Q: What does DFT-LDA give for rock-salt ZrN [Fm-3m]?
A: The density of states within about 0.4 eV of the Fermi level is 0.323 states/eV per atom.

Task: estimate the r²SCAN-L result for a neutral copper monovacancy (VCu) in Zn<sub>2</sub>CuPd<sub>3</sub> [P4/mmm, tetragonal] (24 atoms per supercell).
Answer: density of states within about 0.4 eV of the Fermi level 0.284 states/eV per atom

Q: What does DFT (r2SCAN) give for Pb substituting for Al in Ti4AlCN2 [P63/mmc] (25% Pb)?
A: The density of states within about 0.4 eV of the Fermi level is 0.395 states/eV per atom.

Task: estimate the hybrid DFT (HSE06) result for Pt substituting for Ni in Cr2NiB2 [Immm] (1 in 7).
Answer: density of states within about 0.4 eV of the Fermi level 0.356 states/eV per atom

Task: estimate the DFT (PBEsol) result for Sn substituting for Pb in LaPdPb [P31m] (1 in 9).
Answer: density of states within about 0.4 eV of the Fermi level 0.422 states/eV per atom

Q: What does vdW-DF3-opt1 give for yttrium-site hafnium (HfY) in BiIrY [P31m, trigonal] (on 1 of 9 sublattice sites)?
A: The density of states within about 0.4 eV of the Fermi level is 0.482 states/eV per atom.

Task: estimate the DFT (PBEsol) result for lanthanum-site hafnium (HfLa) in AuPd<sub>2</sub>La [Pmma, orthorhombic] (on 1 of 8 sublattice sites).
Answer: density of states within about 0.4 eV of the Fermi level 0.410 states/eV per atom

Task: estimate the DFT (r2SCAN) result for AlZn<sub>2</sub>Au<sub>4</sub>Sc [R-3m, rhombohedral].
Answer: density of states within about 0.4 eV of the Fermi level 0.354 states/eV per atom

Q: What does DFT (r2SCAN) give for TaFeCo2As2 [Pmc21]?
A: The density of states within about 0.4 eV of the Fermi level is 0.480 states/eV per atom, the spin polarisation near the Fermi level is -25.44 % and the largest spin moment on one atom is 3.027 μB.

Q: What does DFT (PBEsol) give for Mn5Si3-type Zr<sub>5</sub>Si<sub>3</sub>?
A: The density of states within about 0.4 eV of the Fermi level is 0.517 states/eV per atom.

Task: estimate the DFT (PBEsol) result for a neutral N vacancy (site 4 of 4) in NbW3Al2N6 [P1] (36-atom cell) (remark: doubtful: it relaxed to a cell whose proportions differ from the given one's by over 8%).
Answer: density of states within about 0.4 eV of the Fermi level 0.336 states/eV per atom

Task: estimate the HLE17 result for GeIn2Te4 [C2/m].
Answer: density of states within about 0.4 eV of the Fermi level 0.257 states/eV per atom

Q: What does r²SCAN+rVV10 give for silicon-site germanium (GeSi) in Cu<sub>3</sub>SrSi<sub>2</sub> [P6<sub>3</sub>/mmc, hexagonal] (on 1 of 12 sublattice sites)?
A: The density of states within about 0.4 eV of the Fermi level is 0.361 states/eV per atom.

Q: What does hybrid DFT (HSE06) give for a neutral Ti vacancy (next to 2 Cu, 8 Ti and 2 Zn) in Ti6CuZn [P4/mmm] (32-atom cell) (remark: doubtful: the average over energy may be far from the value at the Fermi level itself, and can even change the other way)?
A: The density of states within about 0.4 eV of the Fermi level is 0.872 states/eV per atom.

Task: estimate the hybrid DFT (HSE06) result for phosphorus-site chlorine (ClP) in ZnPd<sub>5</sub>P [P4/mmm, tetragonal] (on 1 of 4 sublattice sites).
Answer: density of states within about 0.4 eV of the Fermi level 0.231 states/eV per atom

Task: estimate the DFT (r2SCAN) result for neutral gallium on the platinum site (GaPt) (next to 2 Ga, 8 Pt and 2 Ti) in GaPt<sub>6</sub>Ti [P4/mmm, tetragonal] (32 atoms per supercell).
Answer: density of states within about 0.4 eV of the Fermi level 0.340 states/eV per atom

Q: What does HSE12s give for AlPt<sub>2</sub>CaGe [P4/nmm, tetragonal]?
A: The density of states within about 0.4 eV of the Fermi level is 0.449 states/eV per atom.

Task: estimate the rVV10 result for neutral hydrogen at an interstitial site (H<sub>i</sub>) in titanium(IV) telluride [P6<sub>3</sub>mc, hexagonal] (24 atoms per supercell).
Answer: density of states within about 0.4 eV of the Fermi level 0.562 states/eV per atom

Q: What does hybrid DFT (HSE06) give for neutral carbon at an interstitial site (C<sub>i</sub>) in RhV<sub>15</sub> [Pm-3m, cubic] (32 atoms per supercell)?
A: The density of states within about 0.4 eV of the Fermi level is 0.933 states/eV per atom.

Q: What does DFT (r2SCAN) give for a neutral Te-on-Y antisite (next to 3 In, 2 Te and 10 Y) in Y10In3Te3 [P-62m] (32-atom cell)?
A: The density of states within about 0.4 eV of the Fermi level is 0.770 states/eV per atom.

Q: What does DFT (r2SCAN) give for W<sub>5</sub>MoSrS<sub>8</sub> [P1, triclinic] (remark: doubtful: the cells may differ in a second way, such as a distortion that only some of them made, so their differences needn't come from the stated change)?
A: The density of states within about 0.4 eV of the Fermi level is 0.391 states/eV per atom and the energy of mixing from SrMo6S8 and SrW6S8 in the R-3 structure is -7.550 meV/atom.

Q: What does vdW-DF3-opt2 give for Sn<sub>3</sub>In<sub>3</sub>Y<sub>10</sub> [P-62m, hexagonal]?
A: The density of states within about 0.4 eV of the Fermi level is 0.926 states/eV per atom.

Task: estimate the HSE12s result for Br substituting for B in alpha-MoB2 [P6/mmm] (1 in 16).
Answer: density of states within about 0.4 eV of the Fermi level 0.314 states/eV per atom

Q: What does r²SCAN+SOC give for ZrHf<sub>3</sub>C<sub>3</sub>N [Cm, monoclinic]?
A: The density of states within about 0.4 eV of the Fermi level is 0.153 states/eV per atom.

Task: estimate the r²SCAN+rVV10 result for a neutral Al vacancy (next to 10 Al and 2 Ni) in NiAl7 [Fm-3m] (64-atom cell) (remark: doubtful).
Answer: density of states within about 0.4 eV of the Fermi level 0.443 states/eV per atom

Task: estimate the DFT (r2SCAN) result for cobalt-site aluminum (AlCo) (site 3 of 4) in Co<sub>7</sub>Fe [P-6m2, hexagonal] (doped with 14.3% aluminum).
Answer: density of states within about 0.4 eV of the Fermi level 0.728 states/eV per atom, spin polarisation near the Fermi level -60.58 %, net spin moment of the cell 13.2 μB and largest spin moment on one atom 2.866 μB

Q: What does DFT (PBEsol) give for CaLaIr [Pnma]?
A: The density of states within about 0.4 eV of the Fermi level is 0.623 states/eV per atom.

Q: What does WC give for Hg substituting for Ga (5-fold site) in La2Rh4Ga3Al [C222] (1 in 9)?
A: The density of states within about 0.4 eV of the Fermi level is 0.557 states/eV per atom.

Task: estimate the MS0 result for Au incorporated on the Ag sublattice in AgIrMo5Ti [Pmm2] (site fraction 1/4).
Answer: density of states within about 0.4 eV of the Fermi level 0.932 states/eV per atom

Q: What does MS-PBEl give for 4H(b)-tantalum(IV) selenide?
A: The density of states within about 0.4 eV of the Fermi level is 0.535 states/eV per atom.

Q: What does DFT (PBEsol) give for antimony-site cadmium (CdSb) in SnPd<sub>4</sub>Mn<sub>2</sub>Sb [R-3m, rhombohedral] (on 1 of 4 sublattice sites)?
A: The density of states within about 0.4 eV of the Fermi level is 0.478 states/eV per atom, the spin polarisation near the Fermi level is -18.22 %, the net spin moment of the cell is 33.22 μB and the largest spin moment on one atom is 3.959 μB.

Task: estimate the SCAN result for Hf substituting for Ca in CaPt4Si2 [P42/mnm] (1 in 4).
Answer: density of states within about 0.4 eV of the Fermi level 0.408 states/eV per atom